Calculated properties

gaseous GeMe3(NiPr2), name: (diisopropylamino)trimethylgermane | binary-encounter-Bethe (BEB) theory on Hartree-Fock orbitals with an ωB97M-V threshold (remark: not checked against measurements) | electron energy at which the ionization cross section peaks 74 eV
monoclinic ZrO2 [P21/c], Ca on Zr's site next to F on O's site, charge 0, spin 1/2, on the O site with 3 Zr at a mean 2.09 Å, about C1 symmetry, nucleus: F with 2 Zr at 2.11 to 2.25 Å and 1 Ca at 2.23 Å, part of the defect, 2.95 Å from the atom with the most spin | r²SCAN on HSE06 geometries (remark: this charge is never the stable one) | atomic spin population (Voronoi partitioning) 0.001 electrons
ordered AlSb0.5As0.5 [#115], substitutional Re impurity at the Al site, atomically ordered alloy | DD-RSH-CAM (remark: spin-orbit coupling matters here, and is left out; less sure for a partly filled d or f shell) | (+1/0) defect level above the top of the valence band 0.48 eV | (+1/0) defect level below the bottom of the conduction band 0.94 eV
a-InGaO (In:Ga = 1:2), O atom (bonded to 3 In at 2.08 to 2.15 Å), pristine, quenched model 3 | HSE06 on r²SCAN geometries (remark: such values missed their lab check; a learned potential made the glass) | ¹⁷O C_Q 5.27 MHz
cubic Y2O3 [Ia-3], F on O's site next to a vacancy of Y, charge -1, spin 1/2, on the Y site with 6 O at a mean 2.28 Å, about C1 symmetry, nucleus: Y with 6 O at 2.23 to 2.32 Å, 2.3 Å from the atom with the most spin | r²SCAN on HSE06 geometries (remark: this charge is never the stable one; the isotropic part lacks core polarization) | ⁸⁹Y isotropic hyperfine coupling constant 6.86 MHz | A_dip(⁸⁹Y) (A∥ = A_iso + 2A_dip) -0.46 MHz
bixbyite In2O3, substitutional Br impurity at the O site, total magnetization (μB): 1 for q = +2, 0 for q = +1 | HISS + one-dimensional multiphonon theory with HSE06 coupling (remark: other routes probably dominate; such values missed their lab check badly, and real capture can be far faster) | σ_n (direct multiphonon, 300 K, q = +2) 2.7e-18 cm²
InGaZnO4 [P2/m], Li on Zn's site next to Mg on Zn's site, Ga and Zn ordered in rows, charge 0, spin 1/2, about C1 symmetry, nucleus: Li with 4 O at 1.94 to 2.03 Å, part of the defect, 2.03 Å from the atom with the most spin | HSE06 | ⁷Li isotropic hyperfine coupling constant -2.93 MHz | axial component b of the ⁷Li hyperfine tensor (A∥ = A_iso + 2b) 2.53 MHz | ⁷Li quadrupolar coupling constant C_Q -0.13 MHz | atomic spin population (Voronoi partitioning) -0.005 electrons | net p-electron spin within the atom's projector augmented-wave sphere -0.001 electrons
the reaction HCOOH* → HCO* + OH* on Rh(211) precovered with 2.8 CH2CHCH2 per nm², 1.07 nm² cell | optB88-vdW//rev-vdW-DF2 (remark: not checked against measurements; an adsorbed state may be short-lived) | reaction energy for separately adsorbed reactants and products -0.40 eV
a-InGaO (In:Ga = 2:1), O atom (bonded to 3 In and 1 Ga at 1.91 to 2.47 Å), pristine, quenched model 6 | HSE06 on r²SCAN geometries (remark: such values missed their lab check; a learned potential made the glass) | ¹⁷O C_Q 2.14 MHz
4H-SiC(000-1) with one H on each top C atom, after adsorbing 2.0 H per nm², 0.98 nm² slab cell | rev-vdW-DF2//r²SCAN+rVV10 (remark: a rebuilt layer, which a real surface needn't reach; on the hexagonally stacked one of this polytype's two terraces; r2SCAN+rVV10 missed its lab check on level shifts) | ΔE_vac vs. the unmodified surface (referenced to the potential deep in the slab) 0.22 eV
In-Ga-Zn oxide (amorphous, 5:1:6 metal atomic ratio), O atom (bonded to 1 In and 3 Zn; 3.56 Å from the defect) at interstitial H (charge -1; as a hydroxyl; nearest metals Zn at 2.3 Å, Zn at 2.4 Å, Zn at 2.5 Å, In at 2.9 Å and Zn at 2.9 Å) | r2SCAN (remark: not checked against measurements; a learned potential made the glass; it may ionize in a larger cell; metals trap two of the electrons, and in HSE06 such forms are almost never as stable as charge +1; includes a lasting rearrangement of the glass; without the cell's charged background, about 0.2 eV higher per unit of positive charge; with the core hole its sign may differ) | initial-state O 1s binding energy relative to the average for oxygen in the defect-free film 0.10 eV | O 1s BE shift (initial state only, same atom, defective minus pristine) -0.43 eV
In-Ga-Zn oxide (amorphous, 1:1:4 metal atomic ratio), O atom (bonded to 1 In and 3 Zn; 3.93 Å from the defect) at interstitial H (charge -1; as a hydroxyl; nearest metals Zn at 2.4 Å, Ga at 2.6 Å, Zn at 2.6 Å, Ga at 2.7 Å and Zn at 2.8 Å) | HSE06 on r²SCAN geometries (remark: such values missed their lab check; a learned potential made the glass; the structure isn't a minimum in HSE06; it may ionize in a larger cell; metals trap two of the electrons, and in HSE06 such forms are almost never as stable as charge +1; includes a lasting rearrangement of the glass) | ¹⁷O C_Q -2.06 MHz